At the r2SCAN level, Al8NiAg7Te15I (space group P1, triclinic) shows a mass per unit volume of 5.27 g/cm³, a decomposition energy ΔE_d (compound minus competing phases) of 75 meV atom⁻¹ and a cohesion energy of 3.15 eV per atom.
According to r2SCAN, AlMgCaPN4 (space group P3_1, trigonal) has a mass per unit volume of 3.24 g/cm³, a decomposition energy ΔE_d (compound minus competing phases) of 32 meV atom⁻¹ and a cohesion energy of 5.04 eV per atom.
At the r2SCAN level, Y3Al (space group Pm-3m) shows a mass per unit volume of 4.43 g/cm³, a decomposition energy ΔE_d (compound minus competing phases) of 64 meV atom⁻¹, a cohesion energy of 4.18 eV per atom and a density of states at the Fermi energy of 0.79 per eV per atom.
According to r2SCAN, Sn2Gd2O7 (space group Fd-3m, cubic) has a mass per unit volume of 7.67 g/cm³, a decomposition energy ΔE_d (compound minus competing phases) of -91 meV atom⁻¹ and a cohesion energy of 5.93 eV per atom.
At the r2SCAN+rVV10 level, CdTe (space group Pa-3, cubic) shows a mass per unit volume of 6.34 g/cm³, a decomposition energy ΔE_d (compound minus competing phases) of 58 meV atom⁻¹ and a cohesion energy of 2.36 eV per atom. As measured, CdTe (F-43m) has a density of 5.86 g/cm³ (300 K) and a cohesive energy of 97 kcal/mol.
According to r2SCAN, AlPt8 (space group I4/mmm, tetragonal) has a mass per unit volume of 19.49 g/cm³, a decomposition energy ΔE_d (compound minus competing phases) of -13 meV atom⁻¹, a cohesion energy of 5.79 eV per atom and a density of states at the Fermi energy of 0.96 per eV per atom.
At the r2SCAN level, PtSiSb (space group Pbca, orthorhombic) shows a mass per unit volume of 9.78 g/cm³, a decomposition energy ΔE_d (compound minus competing phases) of -23 meV atom⁻¹ and a cohesion energy of 4.80 eV per atom.
At the r2SCAN level, HfTaO3N (space group P21) shows a mass per unit volume of 10.46 g/cm³, a decomposition energy ΔE_d (compound minus competing phases) of 52 meV atom⁻¹ and a cohesion energy of 7.54 eV per atom.
At the r2SCAN level, Pr8V4O31As4Se (space group P1, triclinic) shows a mass per unit volume of 5.09 g/cm³ and a decomposition energy ΔE_d (compound minus competing phases) of 49 meV atom⁻¹.
At the r2SCAN level, Zr12PtC8Bi8 (space group R-3m, rhombohedral) shows a mass per unit volume of 8.87 g/cm³, a decomposition energy ΔE_d (compound minus competing phases) of 62 meV atom⁻¹, a cohesion energy of 6.01 eV per atom and a density of states at the Fermi energy of 0.30 per eV per atom.
At the r2SCAN level, Ba6SrO7 (space group R-3) shows a mass per unit volume of 5.87 g/cm³, a decomposition energy ΔE_d (compound minus competing phases) of 10 meV atom⁻¹ and a cohesion energy of 5.20 eV per atom.
According to r2SCAN, Ti4TaGe3 (space group I4/mcm) has a mass per unit volume of 7.60 g/cm³, a decomposition energy ΔE_d (compound minus competing phases) of 23 meV atom⁻¹, a cohesion energy of 5.45 eV per atom and a density of states at the Fermi energy of 0.67 per eV per atom.
At the r2SCANh level, Ge6Si6PS26 (space group P1, triclinic) shows a mass per unit volume of 2.70 g/cm³.
At the r2SCAN level, Al3Ga11Zn6Ge6N26 (space group P3, trigonal) shows a mass per unit volume of 5.77 g/cm³, a decomposition energy ΔE_d (compound minus competing phases) of 37 meV atom⁻¹ and a cohesion energy of 4.40 eV per atom.
At the r2SCAN+U level, Ta3HfCu3O11 (space group C2/c, monoclinic) shows a mass per unit volume of 8.43 g/cm³ and a decomposition energy ΔE_d (compound minus competing phases) of 43 meV atom⁻¹.
At the optB86b-vdW level, Mo2ClF24P (space group Fm-3m, cubic) shows a mass per unit volume of 2.47 g/cm³ and a decomposition energy ΔE_d (compound minus competing phases) of 48 meV atom⁻¹.
According to r2SCAN+rVV10, ZnCd2MgTe4 (space group I-4, tetragonal) has a mass per unit volume of 5.26 g/cm³, a decomposition energy ΔE_d (compound minus competing phases) of 8 meV atom⁻¹ and a cohesion energy of 2.66 eV per atom.
According to r2SCAN, FeMnTi2 (space group Fm-3m, cubic) (NM calculation) has a mass per unit volume of 6.70 g/cm³, a cohesion energy of 4.45 eV per atom and a density of states at the Fermi energy of 1.08 per eV per atom.
According to PBEsol, Ag5W3V10Ti2 (space group P4/mmm, tetragonal) has a mass per unit volume of 9.62 g/cm³, a decomposition energy ΔE_d (compound minus competing phases) of 19 meV atom⁻¹ and a density of states at the Fermi energy of 1.00 per eV per atom.
At the r2SCAN level, IrO3 (space group R-3c, rhombohedral) shows a mass per unit volume of 9.37 g/cm³, a decomposition energy ΔE_d (compound minus competing phases) of 110 meV atom⁻¹, a cohesion energy of 4.52 eV per atom and a density of states at the Fermi energy of 0.44 per eV per atom.
According to r2SCAN, ZrYKO4 (space group P-42_1m, tetragonal) has a mass per unit volume of 4.42 g/cm³, a decomposition energy ΔE_d (compound minus competing phases) of 21 meV atom⁻¹ and a cohesion energy of 6.49 eV per atom.
According to r2SCAN+rVV10, Cs2C12Te3 (space group P2/m, monoclinic) has a mass per unit volume of 3.64 g/cm³, a cohesion energy of 6.20 eV per atom and a density of states at the Fermi energy of 0.112 per eV per atom.
According to rev-vdW-DF2, K2Y2S3 (space group R-3m) has a mass per unit volume of 2.95 g/cm³, a decomposition energy ΔE_d (compound minus competing phases) of 26 meV atom⁻¹ and a density of states at the Fermi energy of 0.31 per eV per atom.
According to r2SCAN, Fe28Ga5Te8 (space group P4/m) has a mass per unit volume of 6.62 g/cm³, a decomposition energy ΔE_d (compound minus competing phases) of 126 meV atom⁻¹, a cohesion energy of 3.98 eV per atom and a density of states at the Fermi energy of 0.47 per eV per atom.
According to r2SCAN, Rh2FeGa (space group I4/mmm) has a mass per unit volume of 10.25 g/cm³, a decomposition energy ΔE_d (compound minus competing phases) of -30 meV atom⁻¹, a cohesion energy of 5.15 eV per atom and a density of states at the Fermi energy of 0.49 per eV per atom.
At the r2SCAN+rVV10 level, Y6Cs3Sb2AsTe6 (space group P-31m, trigonal) shows a mass per unit volume of 5.34 g/cm³, a decomposition energy ΔE_d (compound minus competing phases) of 24 meV atom⁻¹ and a cohesion energy of 4.50 eV per atom.
At the r2SCAN level, Pd2RuCa6 (space group P-62m, hexagonal) shows a mass per unit volume of 3.92 g/cm³, a decomposition energy ΔE_d (compound minus competing phases) of 98 meV atom⁻¹, a cohesion energy of 3.28 eV per atom and a density of states at the Fermi energy of 0.48 per eV per atom.
According to r2SCAN, Zr2N (space group P4_2/mnm, tetragonal) has a mass per unit volume of 6.74 g/cm³, a decomposition energy ΔE_d (compound minus competing phases) of -34 meV atom⁻¹, a cohesion energy of 6.77 eV per atom and a density of states at the Fermi energy of 0.43 per eV per atom.
According to r2SCAN, AlY4Si3 (space group I4/mcm, tetragonal) has a mass per unit volume of 4.34 g/cm³, a decomposition energy ΔE_d (compound minus competing phases) of 91 meV atom⁻¹, a cohesion energy of 4.99 eV per atom and a density of states at the Fermi energy of 0.41 per eV per atom.
At the r2SCAN level, Co4La3Si2B2Br (space group I-4m2, tetragonal) shows a mass per unit volume of 6.21 g/cm³, a decomposition energy ΔE_d (compound minus competing phases) of 40 meV atom⁻¹, a cohesion energy of 5.19 eV per atom and a density of states at the Fermi energy of 0.49 per eV per atom.
According to r2SCAN, Pd8W (space group I4/mmm, tetragonal) has a mass per unit volume of 12.85 g/cm³, a decomposition energy ΔE_d (compound minus competing phases) of -57 meV atom⁻¹, a cohesion energy of 4.64 eV per atom and a density of states at the Fermi energy of 0.65 per eV per atom.
At the r2SCAN level, Zr2Zn3 (space group I4/mmm) shows a mass per unit volume of 7.23 g/cm³, a decomposition energy ΔE_d (compound minus competing phases) of 97 meV atom⁻¹, a cohesion energy of 3.42 eV per atom and a density of states at the Fermi energy of 0.64 per eV per atom.